C54-TiSi₂, ε_biax = -3% in the (010) plane by GGA-PBE => density of states within about 0.2 eV of the Fermi level 0.354 states/eV per atom, energy relative to the unstrained cell 37.94 meV/atom, mean in-plane stress, positive in tension -15.36 GPa
PbB2VO6 (R-3) by MACE-MPA-0 (machine-learned potential) (remark: without LO-TO splitting) => top optical phonon 1082 cm-1
TlGeTe, nanosheet by PET-OMat-S (machine-learned potential) => mean in-plane Young's modulus of the sheet 59.39 N/m
BiScAl₂O₆ (I-42m, tetragonal), under 4 GPa pressure by GGA-PBEsol => volume 9.9 Å³/atom
Rb₆Cl₅Br (Cmmm, orthorhombic) by PET-OMAD-S (machine-learned potential) => volume 30.1 Å³/atom
IrRh (P4/mmm) by RPBE => volume 14.5 Å³/atom
MgZn₃O₄ (P3m1, trigonal), ε_biax = +2.4% in the (0001) plane by GGA-PBEsol => volume 12.1 Å³/atom
SrScGa₈ (C2/m, monoclinic) by GGA-PBEsol => energy of formation -0.33 eV/atom
Li₂Ag₃In₃ (Cm, monoclinic), ε_biax = -1.5% in the (001) plane by PBE+D3(BJ) => energy relative to the unstrained cell 3.211 meV/atom, mean in-plane stress, positive in tension -1.960 GPa
CuAu-type InGaAs₂ by revPBE (remark: doubtful) => elastic constant C44 38.00 GPa, Poisson's ratio (Hill average) 0.254, Vickers hardness (empirical estimate) 4.431 GPa, longitudinal speed of sound in a polycrystal 4.177 km/s, transverse speed of sound in a polycrystal 2.399 km/s, elastic Debye temperature 263.7 K
InAlBi₂ (P3m1, trigonal) by r²SCAN (remark: doubtful) => density of states within about 0.2 eV of the Fermi level 0.018 states/eV per atom
MnFeAs (P-62m, hexagonal), ε_biax = +2% in the (0001) plane by LAK => density of states within about 0.2 eV of the Fermi level 0.375 states/eV per atom, spin polarisation near the Fermi level 29.04 %, largest spin moment on one atom 3.438 μB; vs experiment: unstrained MnFeAs (Cu2Sb type, P4/nmm): ordered moment = 3.6 μB (for Mn, M(II) site, mainly Mn)
Zn₂PBr, nanosheet, uniaxially strained by +1.5% along a shortest lattice vector, transverse dimensions unchanged by HSE06@PBE => calculated smallest direct gap 1.201 eV
YScInN₃ (I4mm, tetragonal) by GGA-PBEsol (remark: doubtful) => mean electron mass 0.28 m_e
Cd2SnMgO4 (Pmm2), +1.6% biaxial strain in the (001) plane, other dimensions held by GGA-PBE => mean distance to the nearest neighbour 2.112 Å, shortest distance from Sn to its first shell of neighbours 2.205 Å, longest distance from Sn to its first shell of neighbours 2.284 Å
Al₂TeSe (P-6m2, hexagonal) by r2SCAN+D3(BJ) => mean electron mass 0.56 m_e